First-principles data

As measured, Al2O3 (C2/m) has a band gap of 7.4 eV (θ). When theta-aluminum(III) oxide (C2/m, monoclinic) is calculated with r²SCAN, the theoretical VBM–CBM gap is 5.6 eV. We ran DFT-LDA on Sn2Zn2SeTe3 (R3m) and found that its theoretical VBM–CBM gap is 0.0 eV.